Simulation summary

## Na2Ti6O13 (disodium hexatitanate) (C2/m, No. 12)
r²SCAN + spin-orbit coupling results
r2SCAN gap with SOC: 3.46 eV
experiment: band gap = 3.5 eV (powder)

## BaAgTaS4 (P2_1/m, No. 11)
r²SCAN + spin-orbit coupling results
r2SCAN gap with SOC: 2.32 eV

## CsRb2CaF5 (Immm, No. 71)
r²SCAN + spin-orbit coupling results
r2SCAN gap with SOC: 6.49 eV

## C14H18Br2N2O2 (P2_1/c, No. 14)
r²SCAN + spin-orbit coupling results
r2SCAN gap with SOC: 2.95 eV

## CsAgIn2Cl8 (R-3, No. 148)
r²SCAN + spin-orbit coupling results
r2SCAN gap with SOC: 2.81 eV

## Tl2SrF8 (C2/m, No. 12)
r²SCAN + spin-orbit coupling results
r2SCAN gap with SOC: 2.97 eV

## SiS2 (silicon(IV) sulfide) (P2_1/c, No. 14)
r²SCAN + spin-orbit coupling results
r2SCAN gap with SOC: 3.46 eV

## RbNaB2Br8 (R-3, No. 148)
r²SCAN + spin-orbit coupling results
r2SCAN gap with SOC: 5.15 eV